Simulation summary

## 2H-MoS2 (P63/mmc), Ge on Mo's site
r2SCAN+rVV10 with HSE06 band edges results
remark: such peaks were too low in GaN
emission peak if radiative (hole capture at charge -2): 0.83 eV

## an isolated pair of neutral Rb and Tl atoms, lowest electronic state found, spin-unrestricted
scalar-relativistic r2SCAN results
expectation value of S² (0.35 Å apart): 2.01
expectation value of S² (0.4 Å apart): 6.01
expectation value of S² (0.45 Å apart): 6.01
expectation value of S² (0.5 Å apart): 6.01
expectation value of S² (0.6 Å apart): 6.01
expectation value of S² (0.7 Å apart): 2.03

## electron-impact ion-pair formation from gas-phase SnH<sub>3</sub>Cl giving SnH<sub>3</sub>⁺ and Cl⁻
r2SCAN-D4//ωB97X-D3(BJ) results
remark: not checked against measurements
thermochemical threshold energy at 0 K: 8.08 eV

## amorphous indium gallium zinc oxide with an atomic ratio of In:Ga:Zn = 5:1:3, mean spectrum of 8 random O atoms, defect-free, melt-quenched sample 4, broadened by 1 eV, energy scale aligned to the experimental peak of ZnO
r2SCAN with a full core hole results
remark: such values missed their lab check; a learned potential made the glass
onset of the O K-edge absorption (where the cross-section reaches 0.25 Mb): 531.59 eV
centroid of the O K-edge absorption (over 528 to 548 eV): 538.37 eV
peak energy of the O K-edge absorption (1st of 2 peaks): 534.2 eV
peak energy of the O K-edge absorption (2nd of 2 peaks): 538.3 eV